{"compound": "BHo5Si3", "space_group": "P63/mcm", "method": "DFT-r2SCAN", "total magnetic moment without the 4f contribution [μB per formula unit]": 0.00}